Within r²SCAN+rVV10, PdGeSeS2 in C2/m (at 600 K) is found to have a lattice thermal conductivity along the a axis of 0.83 W m⁻¹ K⁻¹, a lattice thermal conductivity along [010] of 15 W m⁻¹ K⁻¹ and a c-axis lattice thermal conductivity of 0.76 W m⁻¹ K⁻¹.
EuCrTeO6 in P-31c, #163 (at 300 K) was studied in r²SCAN, where its lattice contribution to the thermal conductivity equals 8.6 W m⁻¹ K⁻¹, its lattice thermal conductivity κ_pure of isotopically pure material equals 8.7 W m⁻¹ K⁻¹, its lattice thermal conductivity of a polycrystal with 100 nm grains equals 5.9 W m⁻¹ K⁻¹, its thermal diffusivity α (lattice only) equals 3.6 mm²/s, its constant-volume heat capacity equals 2.42 MJ/(m³ K) and its heat-capacity-weighted phonon–phonon linewidth in per cent of frequency equals 0.98.